First-principles data

- monoclinic HfO2 (P21/c), Ca on Hf's site next to a vacancy of O: DFT-HSE06 (remark: the host may rearrange around Ca_Hf–v_O(+2); a lower state of Ca_Hf–v_O(+2) may be missing; shallow levels aren't counted) most positive stable charge state 2 e